First-principles data

ZnCdMg4Se6 (P2/m, #10) by r²SCAN => electron effective mass 0.26 m₀
ZnCdMgS3 (P6_3mc, #186) by GGA-PBEsol => electron effective mass 0.17 m₀
BiSc3Se6 (Pm) by r2SCAN+D3(BJ) => electron effective mass 0.96 m₀
HgMg3S4 (P-43m, #215) by rSCAN => electron effective mass 0.23 m₀
AlMg3ScO6 (R3m, #160) by HSE06 => electron effective mass 0.44 m₀
InZnAgTe2Se (P1, #1) by r²SCAN => electron effective mass 0.08 m₀
KCsMg2As2 (P4mm) by r²SCAN => electron effective mass 0.18 m₀
InTl2Na3O6 (C2/m, #12) by LDA => electron effective mass 0.24 m₀
SnCdMgSe2S (Cm, #8) by mBEEF (remark: doubtful) => electron effective mass 0.26 m₀
Ca3SrTe2S2 (Cmmm, #65) by v2-sregTM (remark: doubtful) => electron effective mass 0.36 m₀
CdCaO2 (Pnma, #62) by SCAN+rVV10 => electron effective mass 0.29 m₀
ZnHgCdMg2S5 (Cm, #8) by HSE06 => electron effective mass 0.22 m₀
Pd2CaSrO6 (Amm2, #38) by GGA-PBEsol => electron effective mass 1.09 m₀
LiSbTe2 (R-3m, #166) by MVS (remark: doubtful) => electron effective mass 0.30 m₀
Pb3S2Se (P-3m1, #164) by r²SCAN (remark: doubtful) => electron effective mass 0.16 m₀
CuAgCdSnS4 (I-4) by r²SCAN => electron effective mass 0.08 m₀
InGaAl3Sb5 (Imm2) by GGA-PBEsol => electron effective mass 0.05 m₀
Mg3BN3 (P4/mmm, #123) by TASK => electron effective mass 0.36 m₀
TaScCaBaO6 (F-43m, #216) by r2SCAN+D3(BJ)-ATM => electron effective mass 0.58 m₀
PdTl2Cl6 (Fm-3m) by r2SCAN+SOC => electron effective mass 0.65 m₀
SnBiO2Cl (I4mm) by r2SCAN+rVV10 => electron effective mass 0.30 m₀
GaSc4YN6 (Pmmm, #47) by r²SCAN (remark: doubtful) => electron effective mass 0.31 m₀
Al7P2As4Sb (R3m, #160) by GGA-PBEsol (remark: doubtful: the gap is so narrow that the bands may be inverted) => electron effective mass 0.32 m₀
CaK2GeO4 (I-4, #82) by GGA-PBEsol => electron effective mass 0.44 m₀